First-principles data

Crystal & Symmetry & Case & Functional & Remark & Result \\
\hline
BiSb3P4S4 & P1 & - & vdW-DF-cx & - & calculated smallest direct gap 1.065 eV \\
orthorhombic intermetallic RuRhAl & Cmcm & same cell size and shape as RuCoAl & r²SCAN & without LO-TO splitting & highest zone-center phonon frequency 403 cm⁻¹ \\
hexagonal intermetallic GaAg3 & P-6m2 & same cell size and shape as AuAg3 & HSE06 & - & density of states within about 0.2 eV of the Fermi level 0.217 states/eV per atom \\
Cs2H2FBr3 & Fmm2 & - & PET-MAD-S 1.6+D3(BJ) (machine-learned potential) & without LO-TO splitting & highest zone-center phonon frequency 3068 cm⁻¹ \\